Relaxed structures from a DFT study of these cases:
- an N vacancy with added 2 F near the interface of Si3N4 on the polar faces of Al0.25Ga0.75N
- an N vacancy near the interface of Si3N4 on the polar faces of Al0.25Ga0.75N

They can include metastable forms and reference structures, such as a clean host or a free molecule. Learned potentials proposed many of the starting structures, and made any amorphous part.

A periodic cell (Al20F2Ga55H21N145Si50, net moment 1 μB), relaxed in r2SCAN:
293
Lattice="11.4786 0 0 -0.4415 11.4701 0 -0.3003 -0.2072 23.7841" pbc="T T T"
H 7.282 10.309 0.012
N 10.199 1.198 0.463
N 0.041 6.634 0.534
N 9.17 4.41 0.673
N 6.989 1.98 0.768
N 3.829 2.716 0.834
N 0.746 3.523 0.835
N 6.09 5.027 0.766
N 2.129 8.897 0.829
N 10.566 9.68 0.809
N 4.304 11.08 0.773
N 1.639 0.415 0.933
N 3.104 5.805 0.934
N 8.305 7.372 0.913
N 5.245 8.042 0.902
N 7.471 10.422 0.997
Ga 8.74 2.497 1.239
Al 0.407 1.676 1.345
Ga 10.142 7.858 1.327
Al 9.253 10.967 1.304
Ga 6.54 0.278 1.415
Ga 3.361 0.893 1.435
Ga 5.69 3.186 1.393
Ga 10.947 4.874 1.397
Ga 7.836 5.574 1.444
Al 4.764 6.269 1.445
Ga 1.794 7.048 1.365
Al 0.843 10.186 1.403
Ga 2.578 4.099 1.453
Ga 6.988 8.632 1.537
Ga 3.904 9.33 1.488
N 8.795 2.512 3.245
N 9.236 10.934 3.22
N 0.366 1.75 3.26
N 10.971 4.842 3.308
N 10.11 7.84 3.286
N 0.87 10.072 3.313
N 6.534 0.204 3.362
N 3.5 0.951 3.378
N 5.67 3.318 3.35
N 2.584 4.054 3.399
N 7.831 5.545 3.365
N 4.831 6.326 3.366
N 1.746 7.11 3.363
N 6.954 8.611 3.445
N 3.905 9.318 3.413
Ga 1.693 0.441 3.91
Ga 10.105 1.237 3.93
Ga 7.005 2.009 3.926
Ga 9.209 4.282 3.945
Al 3.051 5.826 3.918
Ga 10.555 9.647 3.921
Ga 3.912 2.75 3.98
Ga 0.812 3.512 3.955
Al 6.095 5.053 3.968
Ga -0.023 6.606 3.98
Ga 8.34 7.341 3.971
Al 5.223 8.075 4.006
Al 2.147 8.853 3.987
Ga 7.464 10.433 3.959
Ga 4.354 11.14 4.028
N 3.016 5.837 5.844
N 1.712 0.453 5.883
N 10.112 1.216 5.884
N 6.999 1.95 5.899
N 3.914 2.743 5.924
N 0.793 3.533 5.911
N 9.268 4.292 5.899
N 6.121 5.037 5.856
N -0.011 6.552 5.934
N 8.348 7.356 5.912
N 5.201 8.125 5.887
N 2.18 8.847 5.891
N 10.551 9.645 5.878
N 7.434 10.452 5.913
N 4.385 11.123 5.984
Al 6.563 0.206 6.531
Ga 0.4 1.725 6.544
Ga 8.776 2.485 6.498
Ga 5.686 3.253 6.529
Ga 2.588 4.042 6.509
Al 11.004 4.793 6.502
Ga 7.889 5.55 6.488
Ga 4.791 6.316 6.511
Al 1.741 7.09 6.478
Ga 10.132 7.865 6.516
Ga 6.985 8.644 6.491
Al 3.907 9.361 6.52
Ga 0.849 10.142 6.538
Ga 9.221 10.907 6.535
Ga 3.469 0.958 6.556
N 6.559 0.206 8.441
N 8.779 2.483 8.444
N 11.029 4.779 8.401
N 7.851 5.544 8.435
N 1.756 7.089 8.374
N 6.953 8.623 8.439
N 3.94 9.324 8.416
N 3.445 0.998 8.526
N 0.439 1.681 8.519
N 5.655 3.28 8.495
N 2.64 3.995 8.473
N 4.851 6.312 8.476
N 10.134 7.895 8.473
N 0.871 10.188 8.52
N 9.221 10.897 8.496
Ga 9.238 4.288 8.984
Al 6.127 5.028 9.045
Ga -0.001 6.585 8.992
Ga 8.323 7.367 8.967
Al 5.239 8.086 9.033
Ga 10.11 1.216 9.1
Ga 7.003 1.989 9.089
Al 3.926 2.75 9.097
Ga 0.874 3.492 9.103
Ga 3.047 5.8 9.075
Ga 2.172 8.852 9.106
Ga 7.441 10.391 9.106
Ga 4.332 11.132 9.059
Al 1.744 0.448 9.165
Ga 10.584 9.694 9.166
N 9.262 4.282 10.908
N 8.367 7.399 10.893
N 5.228 8.085 10.927
N 10.098 1.264 11.045
N 3.941 2.763 11.003
N 6.167 5.014 10.953
N 2.991 5.819 11.023
N 0.028 6.628 10.951
N 4.283 11.053 11.008
N 1.723 0.446 11.106
N 7.069 1.975 11.07
N 0.858 3.464 11.103
N 2.201 8.8 11.082
N 7.439 10.374 11.086
N 10.58 9.726 11.252
Ga 10.128 7.882 11.404
Ga 11.032 4.834 11.47
Ga 7.943 5.605 11.461
Ga 6.488 0.159 11.6
Al 0.373 1.688 11.648
Al 8.827 2.556 11.55
Ga 5.708 3.239 11.637
Ga 4.803 6.272 11.556
Ga 7 8.553 11.625
Al 3.943 9.277 11.588
Ga 3.514 0.975 11.696
Al 1.733 7.063 11.667
Ga 2.624 4.037 11.768
Ga 9.14 11.01 11.787
Ga 0.964 10.113 11.876
H 0.261 1.529 13.23
H 3.867 1.185 13.316
N 9.033 2.936 13.349
N 8.479 5.841 13.257
N 6.079 -0.002 13.427
N 10.983 5.165 13.431
N 4.885 6.128 13.47
F 10.444 7.794 13.514
N 6.856 8.081 13.479
N 1.547 7.115 13.566
N 4.013 8.768 13.56
N 5.554 3.19 13.713
N 2.907 4.227 13.656
N 8.996 0.035 13.841
H 0.164 4.474 13.826
N 1.521 9.814 13.836
Si 9.324 4.539 13.858
H 4.266 9.701 13.934
H 6.511 3.428 13.995
Si 5.319 7.645 14.07
Si 4.498 4.653 14.21
Si 0.034 6.7 14.18
H 0.455 2.596 14.325
Si 7.818 6.936 14.333
Si 2.4 8.393 14.345
Si 5.509 1.352 14.399
H 9.288 11.005 14.393
Si 6.934 11.264 14.51
Si 8.821 1.757 14.567
N 0.556 3.333 15.038
N 7.212 1.464 15.105
Si 2.167 3.863 15.138
Si 0.862 10.605 15.125
F 7.083 5.821 15.261
N 1.504 0.801 15.387
N 9.273 4.341 15.526
N 10.638 10.651 15.54
N 8.476 7.925 15.648
N 3.366 2.718 15.717
N 4.625 0.449 15.773
N 10.059 1.837 15.799
N 5.618 7.78 15.767
N 6.581 10.241 15.799
N 4.639 4.843 15.94
N -0.374 6.785 15.857
Si 10.621 3.44 16.04
N 2.784 8.073 16.034
Si -0.128 0.812 16.146
Si 3.002 1.163 16.162
H 9.03 5.09 16.155
N 1.913 5.247 16.239
Si 7.024 8.662 16.283
Si 9.784 7.595 16.72
Si 4.513 3.357 16.848
Si 4.338 7.966 16.802
N 1.249 10.031 16.766
Si 5.237 10.887 16.795
H 6.39 2.078 16.917
Si 0.478 5.731 17.033
Si 3.406 5.407 17.054
Si -0.4 10.208 17.162
N 4.208 9.611 17.435
N 11.047 4.205 17.481
Si 2.476 9.193 17.481
N 5.671 2.376 17.584
H 6.771 6.07 17.705
N 2.564 1.355 17.803
N 10.267 8.915 17.781
N -0.17 0.323 17.87
N 9.377 6.436 17.908
N 6.837 0.143 18.039
N 4.021 6.708 17.964
N 7.074 8.79 17.998
N 3.456 4.015 18.056
H 1.996 0.627 18.209
N 0.586 6.748 18.442
H 8.723 2.136 18.505
Si 7.905 6.002 18.634
Si 7.355 10.379 18.739
Si 2.645 2.74 18.802
Si 10.032 3.885 18.922
Si 5.899 1.294 19.017
N 9.614 2.207 18.993
N 8.33 4.438 19.184
Si 10.54 6.513 19.212
N 2.077 8.852 19.202
Si 10.342 0.691 19.289
N 8.962 10.675 19.361
Si 10.088 9.297 19.495
Si 6.487 8.135 19.567
Si 4.252 6.284 19.684
N 4.964 -0.047 19.815
N 1.268 3.032 19.824
Si 1.58 7.271 19.806
N 10.903 4.985 19.931
N 3.787 2.315 19.987
N 5.402 4.913 20.017
N 2.54 5.865 20.135
N 7.486 6.872 20.09
N 4.879 7.931 20.121
N 6.381 2.493 20.232
N 9.881 7.769 20.158
N 6.622 9.762 20.169
Si 7.09 4.061 20.294
N 2.123 0.323 20.37
Si 1.696 10.069 20.448
Si 1.1 4.658 20.474
N -0.052 9.892 20.451
Si 4.874 3.381 20.616
Si 3.756 0.751 20.656
Si 4.766 9.748 20.657
Si 1.109 1.601 20.914
N 10.972 0.938 20.998
H -0.415 10.708 20.963
Si 8.68 7.377 21.321
N 0.685 7.376 21.416
H 0.141 8.239 21.376
N 3.123 9.884 21.531
Si 7.246 10.103 21.769
N 8.352 0.29 22.009
N 7.337 4.334 22.029
N 0.755 4.834 22.182
N 9.533 6.037 22.214
N 8.196 8.755 22.164
N 4.059 0.948 22.332
N 4.495 3.656 22.272
N 5.517 10.153 22.257
H 7.55 0.834 22.354
Si 9.796 1.258 22.379
N 1.656 2.303 22.394
N 10.097 3.04 22.372
H 5.459 6.145 22.394
Si -0.176 6.249 22.506
Si 8.947 4.409 22.686
Si 5.755 4.757 22.801
Si 4.039 10.833 22.812
Si 3.412 2.418 22.901
Si 0.357 3.354 22.899
H 1.906 8.67 23.592
H 10.217 9.451 23.569
H 7.946 7.317 23.686
H 4.975 7.892 23.665

A periodic cell (Al20F2Ga55H21N145Si50, charge +1), relaxed in r2SCAN:
293
Lattice="11.4786 0 0 -0.4415 11.4701 0 -0.3003 -0.2072 23.7841" pbc="T T T"
H 7.281 10.317 0.016
N 10.195 1.2 0.471
N 0.039 6.634 0.544
N 9.173 4.411 0.681
N 6.99 1.983 0.776
N 3.831 2.716 0.838
N 0.747 3.523 0.842
N 6.091 5.029 0.77
N 2.126 8.899 0.84
N 10.563 9.682 0.82
N 4.305 11.079 0.775
N 1.636 0.418 0.94
N 3.101 5.807 0.942
N 8.305 7.374 0.92
N 5.245 8.043 0.909
N 7.47 10.423 1.002
Ga 8.738 2.501 1.244
Ga 10.139 7.861 1.337
Al 9.25 10.968 1.314
Ga 6.539 0.28 1.421
Ga 3.359 0.894 1.438
Al 0.405 1.679 1.354
Ga 5.689 3.189 1.398
Ga 10.95 4.874 1.404
Ga 7.836 5.576 1.449
Al 4.763 6.271 1.45
Ga 1.792 7.05 1.375
Al 0.84 10.19 1.412
Ga 2.579 4.1 1.458
Ga 6.987 8.634 1.543
Ga 3.902 9.33 1.494
N 9.23 10.941 3.231
N 0.359 1.757 3.269
N 8.791 2.519 3.251
N 10.966 4.85 3.315
N 10.104 7.846 3.296
N 0.862 10.079 3.323
N 6.53 0.211 3.367
N 3.493 0.957 3.382
N 5.666 3.324 3.355
N 2.578 4.058 3.405
N 7.829 5.552 3.372
N 4.826 6.331 3.371
N 1.737 7.114 3.372
N 3.899 9.323 3.419
N 6.951 8.616 3.452
Ga 1.686 0.449 3.916
Ga 10.098 1.246 3.938
Ga 7 2.017 3.931
Al 3.045 5.831 3.922
Ga 10.548 9.654 3.93
Ga 3.907 2.756 3.984
Ga 0.807 3.52 3.963
Ga 9.204 4.289 3.953
Al 6.09 5.059 3.972
Ga -0.03 6.613 3.992
Ga 8.335 7.347 3.98
Al 5.218 8.081 4.011
Al 2.139 8.859 3.992
Ga 7.457 10.439 3.966
Ga 4.348 11.147 4.03
N 3.004 5.846 5.849
N 1.698 0.466 5.889
N 10.099 1.233 5.891
N 6.993 1.963 5.903
N 3.904 2.754 5.927
N 0.779 3.547 5.92
N 9.258 4.305 5.905
N 6.113 5.046 5.858
N -0.026 6.565 5.948
N 8.341 7.367 5.922
N 5.194 8.133 5.892
N 2.168 8.855 5.896
N 10.538 9.658 5.887
N 7.424 10.463 5.918
N 4.374 11.134 5.982
Al 6.551 0.22 6.531
Ga 8.765 2.503 6.514
Ga 5.676 3.263 6.535
Ga 2.576 4.051 6.513
Al 10.989 4.806 6.518
Ga 7.878 5.561 6.494
Ga 4.781 6.321 6.511
Al 1.729 7.099 6.487
Ga 10.12 7.881 6.535
Ga 6.976 8.655 6.498
Al 3.897 9.373 6.516
Ga 0.838 10.151 6.539
Ga 9.21 10.926 6.539
Ga 3.459 0.968 6.556
Ga 0.386 1.74 6.552
N 6.542 0.226 8.437
N 11.005 4.798 8.421
N 7.837 5.561 8.437
N 1.74 7.096 8.383
N 6.94 8.641 8.446
N 3.923 9.337 8.408
N 3.43 1.006 8.521
N 0.418 1.7 8.524
N 8.764 2.511 8.46
N 5.642 3.292 8.498
N 2.622 4.003 8.474
N 4.839 6.314 8.473
N 10.118 7.92 8.497
N 0.857 10.197 8.516
N 9.209 10.93 8.493
Ga 9.211 4.316 9.021
Ga -0.016 6.601 9.014
Ga 8.303 7.376 8.983
Al 5.215 8.094 9.014
Ga 10.089 1.244 9.128
Ga 6.989 2.003 9.101
Al 3.91 2.757 9.097
Ga 0.856 3.51 9.113
Al 6.118 5.037 9.053
Ga 3.038 5.805 9.076
Ga 2.162 8.862 9.101
Ga 7.429 10.424 9.099
Ga 4.317 11.142 9.063
Al 1.726 0.462 9.155
Ga 10.567 9.735 9.166
N 8.336 7.421 10.909
N 5.183 8.08 10.899
N 3.917 2.762 11
N 9.221 4.336 10.953
N 6.161 5.015 10.963
N 2.985 5.816 11.023
N 0.006 6.656 10.976
N 4.263 11.054 11.005
N 1.685 0.454 11.079
N 10.072 1.31 11.069
N 7.051 1.994 11.077
N 0.834 3.491 11.112
N 2.183 8.801 11.081
N 7.42 10.425 11.056
N 10.565 9.78 11.208
Ga 10.109 7.945 11.389
Ga 11.001 4.857 11.498
Ga 7.902 5.65 11.543
Ga 6.931 8.629 11.547
Ga 6.462 0.184 11.616
Al 0.355 1.707 11.642
Al 8.796 2.599 11.599
Ga 5.679 3.231 11.631
Ga 4.794 6.267 11.556
Al 3.927 9.279 11.596
Ga 3.472 0.968 11.71
Al 1.734 7.058 11.673
Ga 2.613 4.036 11.773
Ga 0.944 10.121 11.822
Ga 9.09 11.066 11.872
H 0.262 1.547 13.23
F 8.99 8.858 13.203
H 3.611 1.103 13.286
N 6.031 0.016 13.441
N 8.934 3.047 13.4
N 8.353 6.002 13.417
N 6.729 8.258 13.418
N 10.939 5.144 13.464
N 4.962 6.059 13.466
F 10.735 7.707 13.53
N 1.678 7.01 13.588
N 4.025 8.715 13.574
N 8.953 0.114 13.725
N 5.549 3.135 13.731
N 2.913 4.207 13.665
H 0.038 4.368 13.822
N 1.508 9.753 13.811
Si 9.226 4.656 13.942
H 4.316 9.642 13.937
H 6.519 3.381 13.962
Si 8.182 7.608 13.957
Si 5.349 7.575 14.076
Si 4.511 4.607 14.216
Si 0.181 6.585 14.233
H 0.435 2.601 14.333
Si 2.438 8.347 14.336
Si 6.972 11.236 14.444
Si 5.606 1.349 14.472
Si 8.823 1.718 14.501
H 9.825 10.518 14.969
N 0.546 3.318 15.069
Si 2.166 3.846 15.143
Si 0.93 10.588 15.096
N 7.24 1.427 15.155
N 1.522 0.774 15.397
N 10.67 10.661 15.531
N 9.22 4.4 15.603
N 8.505 7.951 15.636
N 3.367 2.717 15.732
N 4.646 0.457 15.79
N 10.054 1.839 15.772
N 5.678 7.651 15.777
N 6.589 10.202 15.76
N 4.687 4.824 15.945
N -0.325 6.746 15.884
Si 10.577 3.454 16.044
N 2.806 8.052 16.037
Si -0.093 0.882 16.152
Si 3.032 1.159 16.172
N 1.932 5.228 16.249
H 9.098 5.175 16.241
Si 7.024 8.626 16.277
Si 9.82 7.573 16.709
N 1.255 10.01 16.738
Si 4.374 7.932 16.791
Si 5.275 10.87 16.773
H 6.422 2.076 16.927
Si 4.533 3.342 16.86
Si 3.435 5.392 17.055
Si 0.502 5.697 17.067
Si -0.364 10.21 17.205
N 4.239 9.588 17.401
N 11.051 4.185 17.493
Si 2.501 9.17 17.46
N 5.696 2.369 17.591
H 6.803 6.038 17.668
N 2.57 1.353 17.804
N 10.283 8.912 17.767
N -0.16 0.33 17.85
N 9.388 6.439 17.904
N 6.854 0.124 18.03
N 4.043 6.692 17.966
N 7.087 8.768 17.991
N 3.475 4.007 18.062
H 2.069 0.603 18.254
H 8.742 2.122 18.475
N 0.599 6.735 18.459
Si 7.916 5.989 18.629
Si 7.366 10.361 18.729
Si 2.658 2.737 18.809
Si 10.041 3.871 18.936
Si 5.918 1.278 19.015
N 9.617 2.192 18.991
N 8.344 4.431 19.189
Si 10.549 6.5 19.219
N 2.09 8.849 19.185
Si 10.346 0.684 19.297
N 8.978 10.663 19.346
Si 10.093 9.284 19.494
Si 6.494 8.124 19.565
Si 4.266 6.272 19.689
N 4.973 -0.057 19.809
N 1.279 3.029 19.829
Si 1.595 7.268 19.815
N 10.91 4.974 19.94
N 3.796 2.307 19.991
N 5.416 4.901 20.02
N 2.554 5.861 20.143
N 7.494 6.86 20.081
N 4.888 7.924 20.121
N 6.394 2.479 20.235
N 9.887 7.759 20.156
N 6.636 9.752 20.164
Si 7.101 4.051 20.298
N 2.133 0.318 20.367
N -0.039 9.89 20.425
Si 1.712 10.064 20.439
Si 1.112 4.654 20.484
Si 4.888 3.369 20.621
Si 3.769 0.743 20.657
Si 4.776 9.74 20.655
Si 1.119 1.597 20.919
H -0.404 10.701 20.945
N 10.98 0.931 20.998
Si 8.684 7.366 21.321
N 0.693 7.377 21.423
H 0.145 8.236 21.38
N 3.132 9.878 21.526
Si 7.254 10.093 21.769
N 8.361 0.282 22.005
N 7.343 4.329 22.033
N 0.762 4.832 22.191
N 9.54 6.032 22.216
N 8.203 8.746 22.162
H 7.553 0.831 22.324
N 4.065 0.941 22.333
N 4.504 3.649 22.274
N 5.525 10.148 22.254
Si 9.796 1.256 22.385
N 1.661 2.299 22.399
N 10.102 3.035 22.376
H 5.463 6.142 22.394
Si -0.171 6.247 22.515
Si 8.952 4.406 22.693
Si 5.76 4.754 22.804
Si 4.047 10.828 22.814
Si 3.419 2.414 22.904
Si 0.363 3.351 22.905
H 1.9 8.672 23.602
H 10.213 9.451 23.579
H 7.948 7.32 23.693
H 4.975 7.894 23.672

A periodic cell (Al20F2Ga55H21N145Si50, charge +1), relaxed in r2SCAN:
293
Lattice="11.4786 0 0 -0.4415 11.4701 0 -0.3003 -0.2072 23.7841" pbc="T T T"
H 7.286 10.325 0.018
N 10.2 1.199 0.474
N 0.044 6.632 0.544
N 9.178 4.409 0.68
N 6.995 1.982 0.78
N 3.836 2.715 0.837
N 0.751 3.522 0.842
N 6.095 5.028 0.767
N 2.131 8.899 0.839
N 10.568 9.682 0.82
N 4.311 11.079 0.777
N 1.641 0.417 0.946
N 3.106 5.806 0.947
N 8.31 7.373 0.919
N 5.25 8.043 0.908
N 7.475 10.425 1.005
Ga 8.746 2.499 1.24
Ga 10.145 7.86 1.332
Al 9.256 10.969 1.313
Ga 6.543 0.28 1.42
Ga 3.366 0.894 1.436
Al 0.409 1.679 1.353
Ga 5.694 3.19 1.395
Ga 10.955 4.874 1.401
Ga 7.841 5.575 1.444
Al 4.769 6.271 1.447
Ga 1.796 7.05 1.371
Al 0.845 10.189 1.411
Ga 2.583 4.098 1.455
Ga 6.993 8.634 1.54
Ga 3.908 9.33 1.492
N 9.236 10.941 3.232
N 0.365 1.757 3.27
N 8.798 2.519 3.252
N 10.972 4.85 3.314
N 10.111 7.846 3.295
N 0.868 10.079 3.324
N 6.536 0.211 3.369
N 3.499 0.957 3.382
N 5.671 3.324 3.355
N 2.584 4.058 3.405
N 7.834 5.552 3.369
N 4.833 6.332 3.37
N 1.743 7.115 3.371
N 3.905 9.323 3.419
N 6.957 8.617 3.451
Ga 1.693 0.449 3.911
Ga 10.105 1.246 3.937
Ga 7.006 2.018 3.926
Ga 9.21 4.29 3.948
Al 3.051 5.832 3.917
Ga 10.555 9.653 3.928
Ga 3.913 2.756 3.982
Ga 0.813 3.52 3.961
Al 6.096 5.06 3.969
Ga -0.024 6.613 3.988
Ga 8.341 7.347 3.974
Al 5.224 8.081 4.008
Al 2.145 8.859 3.99
Ga 7.463 10.439 3.962
Ga 4.353 11.147 4.028
N 3.01 5.848 5.847
N 1.706 0.467 5.889
N 10.107 1.234 5.894
N 7 1.965 5.902
N 3.91 2.755 5.928
N 0.786 3.547 5.92
N 9.265 4.306 5.904
N 6.12 5.047 5.857
N -0.019 6.565 5.947
N 8.348 7.368 5.919
N 5.2 8.134 5.891
N 2.175 8.856 5.895
N 10.547 9.658 5.888
N 7.431 10.464 5.919
N 4.38 11.135 5.983
Al 6.557 0.222 6.526
Ga 8.772 2.505 6.508
Ga 5.683 3.265 6.53
Ga 2.583 4.053 6.51
Al 10.996 4.806 6.515
Ga 7.885 5.562 6.49
Ga 4.787 6.322 6.507
Al 1.736 7.1 6.484
Ga 10.128 7.879 6.528
Ga 6.983 8.654 6.492
Al 3.903 9.373 6.515
Ga 0.848 10.153 6.537
Ga 9.218 10.926 6.534
Ga 3.465 0.969 6.556
Ga 0.396 1.74 6.551
N 6.547 0.228 8.434
N 11.013 4.798 8.42
N 7.845 5.564 8.435
N 1.748 7.1 8.382
N 6.947 8.639 8.442
N 3.929 9.339 8.408
N 3.437 1.008 8.525
N 0.429 1.7 8.529
N 8.772 2.515 8.457
N 5.649 3.295 8.497
N 2.629 4.006 8.474
N 4.845 6.316 8.47
N 10.127 7.919 8.492
N 0.869 10.202 8.518
N 9.219 10.929 8.494
Ga 9.22 4.321 9.018
Al 6.126 5.041 9.049
Ga -0.006 6.602 9.012
Ga 8.312 7.378 8.981
Al 5.221 8.094 9.013
Ga 10.097 1.25 9.112
Ga 6.996 2.007 9.093
Al 3.917 2.761 9.095
Ga 0.864 3.513 9.114
Ga 3.045 5.808 9.075
Ga 2.17 8.863 9.107
Ga 7.432 10.42 9.078
Ga 4.322 11.142 9.058
Al 1.737 0.463 9.166
Ga 10.582 9.728 9.152
N 8.346 7.427 10.907
N 5.19 8.083 10.898
N 3.925 2.768 10.999
N 9.229 4.34 10.951
N 6.17 5.02 10.959
N 2.991 5.82 11.021
N 0.016 6.657 10.972
N 7.427 10.422 11.043
N 4.271 11.055 11.005
N 1.704 0.459 11.106
N 10.074 1.312 11.064
N 7.059 1.995 11.071
N 0.839 3.491 11.113
N 2.189 8.805 11.086
N 10.583 9.776 11.199
Ga 10.12 7.94 11.398
Ga 11.01 4.861 11.501
Ga 7.908 5.656 11.543
Ga 6.471 0.184 11.594
Al 8.798 2.609 11.59
Ga 5.69 3.24 11.63
Ga 4.8 6.269 11.558
Ga 6.936 8.623 11.551
Al 3.933 9.277 11.605
Ga 3.498 0.978 11.704
Al 0.363 1.711 11.651
Al 1.742 7.062 11.678
Ga 2.618 4.043 11.775
Ga 9.117 11.04 11.759
Ga 0.963 10.12 11.866
H 0.225 1.538 13.231
F 8.984 8.879 13.204
H 3.778 1.144 13.301
N 6.075 0.009 13.42
N 8.914 3.053 13.397
N 8.355 6.012 13.414
N 6.729 8.262 13.419
N 10.938 5.147 13.46
N 4.965 6.063 13.464
F 10.723 7.7 13.512
N 1.675 7.02 13.587
N 4.024 8.718 13.576
N 5.552 3.142 13.712
N 2.92 4.205 13.661
N 8.992 0.088 13.792
H 0.036 4.373 13.838
N 1.506 9.767 13.825
Si 9.23 4.669 13.94
H 4.311 9.64 13.95
H 6.521 3.376 13.959
Si 8.187 7.619 13.963
Si 5.349 7.579 14.08
Si 4.516 4.609 14.213
Si 0.179 6.592 14.232
H 0.442 2.592 14.343
Si 2.429 8.361 14.346
H 9.294 11.065 14.333
Si 5.533 1.339 14.427
Si 6.938 11.239 14.493
Si 8.79 1.795 14.563
N 0.546 3.335 15.049
N 7.21 1.434 15.133
Si 2.17 3.841 15.14
Si 0.867 10.589 15.111
N 1.508 0.791 15.367
N 10.642 10.646 15.529
N 9.229 4.393 15.598
N 8.497 7.935 15.641
N 3.376 2.703 15.718
N 4.632 0.434 15.772
N 10.049 1.849 15.774
N 5.675 7.652 15.778
N 6.583 10.196 15.777
N 4.693 4.812 15.942
N -0.323 6.747 15.879
Si 10.597 3.454 16.047
N 2.807 8.048 16.038
Si -0.135 0.812 16.127
Si 3.003 1.146 16.158
N 1.939 5.224 16.244
H 9.093 5.161 16.242
Si 7.026 8.613 16.288
Si 9.826 7.585 16.712
Si 4.37 7.928 16.794
N 1.27 10.022 16.753
Si 5.257 10.864 16.787
H 6.412 2.054 16.923
Si 4.531 3.326 16.853
Si 3.442 5.382 17.054
Si 0.51 5.7 17.064
Si -0.381 10.209 17.154
N 4.241 9.577 17.413
N 11.061 4.186 17.493
Si 2.497 9.171 17.468
N 5.689 2.35 17.587
H 6.809 6.037 17.669
N 2.567 1.343 17.799
N 10.303 8.903 17.774
N -0.169 0.324 17.853
N 9.395 6.436 17.899
N 6.853 0.116 18.031
N 4.049 6.682 17.965
N 7.09 8.761 17.996
N 3.477 3.993 18.055
H 2.006 0.613 18.211
H 8.722 2.128 18.532
N 0.609 6.729 18.459
Si 7.925 5.989 18.627
Si 7.372 10.355 18.733
Si 2.658 2.724 18.804
Si 10.047 3.868 18.936
Si 5.917 1.271 19.018
N 9.621 2.193 19.002
N 8.349 4.429 19.186
Si 10.556 6.501 19.215
N 2.099 8.841 19.196
Si 10.352 0.676 19.288
N 8.979 10.655 19.354
Si 10.108 9.282 19.487
Si 6.497 8.118 19.57
Si 4.269 6.267 19.69
N 4.977 -0.065 19.814
N 1.284 3.022 19.83
Si 1.602 7.263 19.817
N 10.916 4.974 19.94
N 3.804 2.299 19.985
N 5.42 4.896 20.018
N 2.56 5.853 20.145
N 7.5 6.854 20.083
N 4.891 7.916 20.125
N 6.399 2.476 20.231
N 9.894 7.757 20.156
N 6.637 9.746 20.167
Si 7.104 4.05 20.294
N 2.136 0.314 20.371
N -0.035 9.882 20.441
Si 1.713 10.059 20.442
Si 1.117 4.649 20.481
Si 4.892 3.363 20.617
Si 3.77 0.737 20.656
Si 4.778 9.733 20.659
Si 1.121 1.589 20.919
N 10.983 0.925 21.003
H -0.401 10.692 20.959
Si 8.692 7.363 21.318
N 0.7 7.371 21.426
H 0.155 8.232 21.38
N 3.136 9.874 21.531
Si 7.259 10.086 21.769
N 8.365 0.275 22.011
N 7.348 4.325 22.032
N 0.768 4.827 22.191
N 9.545 6.029 22.218
N 8.205 8.738 22.166
H 7.559 0.821 22.338
N 4.07 0.939 22.334
N 4.508 3.645 22.271
N 5.53 10.142 22.259
Si 9.803 1.251 22.379
N 1.665 2.294 22.401
N 10.106 3.032 22.378
H 5.467 6.14 22.392
Si -0.166 6.242 22.51
Si 8.957 4.403 22.69
Si 5.764 4.751 22.799
Si 4.052 10.825 22.813
Si 3.422 2.411 22.901
Si 0.367 3.347 22.904
H 1.906 8.672 23.601
H 10.217 9.452 23.579
H 7.954 7.324 23.692
H 4.98 7.896 23.671
